DFT results

Within r²SCAN+rVV10, Si5B2O13 [P1] is found to have a crystallographic density D_x of 2.33 g/cc, an energy relative to competing phases of 39 meV per atom and a cohesive energy per atom of 6.58 eV/atom.
F1 N1 O2 Th2 [#166] was studied in r2SCAN meta-GGA, where its crystallographic density D_x equals 9.66 g/cc, its energy relative to competing phases equals 11 meV per atom and its cohesive energy per atom equals 7.53 eV/atom.
RhTeCl [Pmmn] was studied in r²SCAN+D4, where its crystallographic density D_x equals 6.29 g/cc, its energy relative to competing phases equals 57 meV per atom and its density of states at the Fermi level equals 0.20 per eV per atom.
As3 Ga4 Ge1 [#215] was studied in r2SCAN meta-GGA, where its crystallographic density D_x equals 5.22 g/cc, its cohesive energy per atom equals 3.25 eV/atom and its density of states at the Fermi level equals 0.396 per eV per atom.
As4 K2 Pb2 S9 [#1] was studied in r²SCAN+rVV10, where its crystallographic density D_x equals 3.94 g/cc, its energy relative to competing phases equals 53 meV per atom and its cohesive energy per atom equals 3.36 eV/atom.
Within r2SCAN meta-GGA, RbAlSn intermetallic [#129] is found to have a crystallographic density D_x of 3.96 g/cc, an energy relative to competing phases of 44 meV per atom, a cohesive energy per atom of 2.74 eV/atom and a density of states at the Fermi level of 0.17 per eV per atom.
Within r2SCAN meta-GGA, Cs2 F1 H2 N1 [#8] is found to have a crystallographic density D_x of 3.88 g/cc, an energy relative to competing phases of 19 meV per atom and a cohesive energy per atom of 3.15 eV/atom.
Within r²SCAN+rVV10, rock-salt lead(II) selenide [#225] is found to have a crystallographic density D_x of 8.21 g/cc, an energy relative to competing phases of -358 meV per atom and a cohesive energy per atom of 3.57 eV/atom. In the lab, PbSe (Fm-3m) shows a density of 8.1 g/cm³ (clausthalite, cubic, single crystal) and a cohesive energy of 523 kJ/mol (heats of formation).
KLi2TaS4 [I-42m] was studied in r²SCAN+rVV10, where its crystallographic density D_x equals 3.23 g/cc, its energy relative to competing phases equals 36 meV per atom and its cohesive energy per atom equals 4.49 eV/atom.
Within r²SCAN+rVV10, Mg2Ti3CuBi3 intermetallic [#193] is found to have a crystallographic density D_x of 7.95 g/cc, an energy relative to competing phases of 215 meV per atom, a cohesive energy per atom of 3.41 eV/atom and a density of states at the Fermi level of 0.37 per eV per atom.
Within r2SCAN meta-GGA, BiNbS2 [P63/mmc] is found to have a crystallographic density D_x of 6.96 g/cc, an energy relative to competing phases of 18 meV per atom, a cohesive energy per atom of 4.61 eV/atom and a density of states at the Fermi level of 0.16 per eV per atom.
K2S2O7 [C2] was studied in r2SCAN meta-GGA, where its crystallographic density D_x equals 2.31 g/cc and its cohesive energy per atom equals 4.26 eV/atom. Experimentally, K2S2O7 (C2/c) has a density of 2.512 g/cm³ (298 K).